Computed values

formula & theory & result \\
\hline
the gas-phase abstraction Ir(EtCp)(CO)2 + Cl → Ir(cyclo[C(CHCH3)CHCHCHCH])(CO)2 + HCl & ωB97X-D3(BJ) & Hirshfeld charge on the Ir in the first product 0.05 e; Cl-H distance (new bond in the second product) 1.28 Å; Cl-H Mayer bond order (new bond in the second product) 0.99; Hirshfeld charge on the Cl in the second product -0.13 e \\
Ir(CO)4 + NH3 abstraction channel of the gas-phase IrH(CO)4 + NH2 reaction & ωB97X-D3(BJ) & Hirshfeld charge on the Ir in the first product -0.04 e; N-H distance (new bond in the second product) 1.01 Å; N-H Mayer bond order (new bond in the second product) 1.00; Hirshfeld charge on the N in the second product -0.33 e \\